CoCu2Pt3 (space group P3m1), (11-20)-plane biaxial strain: -3%
functional: revPBE
magnetic moment: 0.4 Bohr magnetons per atom

GeS4Sb2 (space group R-3m), (0001)-plane biaxial strain: +1%
functional: rVV10
average DOS within approximately ±0.2 eV of the Fermi level: 0.458 states/eV per atom
elastic strain energy: 1.540 meV/atom
average of the two in-plane principal stresses (tension taken as positive): 1.042 GPa

Hf2S3Se, ultrathin sheet, uniaxially strained in-plane by +1.5%, normal to a shortest lattice vector
functional: RPBE
CBM depth below vacuum: 4.9 eV

CsGaTe2 (space group C2/c), (010)-plane biaxial strain: -3%
functional: PBEsol
remark: doubtful
harmonic average of the effective mass of holes over crystal directions: 0.842 mₑ

GeScBiTe4 (space group I-4m2), +3% uniaxial strain along [001]
functional: r2SCAN
a: 6.064 Å
lattice constant c: 12.43 Å
ρ: 6.084 g/cm3
average nearest-neighbor distance ⟨dNN⟩: 2.985 Å
shortest bond length from Sc to its first coordination sphere: 2.933 Å
longest Sc–X distance (X = first-shell neighbor): 3.033 Å

MoSeTe3W (space group P3m1), -3% equibiaxial strain in (0001), other strain components zero
functional: HSE06@PBE
theoretical E_gap: 1.0 eV

GeSi7 (space group P-43m), +2% uniaxial strain along [111], other dimensions held
functional: PBE
average nearest-neighbor distance ⟨dNN⟩: 2.387 Å
shortest bond length from Ge to its first coordination sphere: 2.420 Å
longest Ge–X distance (X = first-shell neighbor): 2.441 Å

Ba2ZrTiO6 (space group P4mm), +2% uniaxial strain along [100], other dimensions held
functional: PET-MAD-S 1.6 (machine-learned potential)
minimum optical phonon frequency ω_min at the Γ point (imaginary modes negative): 87.28 cm^-1